Calculated properties

Compound & Symmetry & System & Functional & Remark & Result \\
\hline
HfO2 & Pca21 & Sr on Hf's site next to Ti on Hf's site, in its lowest form at each charge & DD-r2SCAN & the pair may not be bound; the supercell may bias an open shell's anisotropy; not checked against measurements & strain derivative of the defect formation energy, dE_f/dε, for biaxial tension in the (001) plane, q = -4, E_F at the VBM -350 meV/%; dE^f/dε under [100] uniaxial tension, charge state -4, E_F = E_V -26 meV/% \\
sapphire (Al2O3) & - & Zr(Al)–Mg(Al) center, lowest formation energy configuration for each q & HSEsol & the supercell may bias an open shell's anisotropy; not checked against measurements & strain derivative of the defect formation energy, dE_f/dε, for biaxial tension in the (001) plane, q = +1, E_F at the VBM -359 meV/%; minimum ∂E_form/∂ε over orientations, uniaxial tension along [100] with lateral relaxation, charge state +1, Fermi level at E_v -142 meV/%; maximum strain derivative of the defect formation energy over orientations, uniaxial tension along [100], charge state +1, Fermi level at the VBM -117 meV/% \\
monoclinic ZrO2 & - & Nb(Zr)–Cl(O) center, lowest formation energy configuration for each q & r2SCAN & the supercell may bias an open shell's anisotropy; not checked against measurements & strain derivative of the defect formation energy, dE_f/dε, for biaxial tension in the (001) plane, q = -1, E_F at the VBM -227 meV/%; dE^f/dε under [100] uniaxial tension, charge state -1, E_F = E_V -60 meV/% \\
HfZrO4 & Pc, #7 & N(O)–La(Zr) center, chemically ordered alloy, most stable configuration at every charge state & DD-r2SCAN & the supercell may bias an open shell's anisotropy; not checked against measurements & strain derivative of the defect formation energy, dE_f/dε, for biaxial tension in the (001) plane, q = +1, E_F at the VBM -301 meV/%; dE^f/dε under [100] uniaxial tension, charge state +1, E_F = E_V -137 meV/% \\